r2SCAN+rVV10 run on As1 Sb3 Sn2 Zn2 in C2 (remark: without LO-TO splitting) finished: highest zone-center phonon frequency = 228 cm⁻¹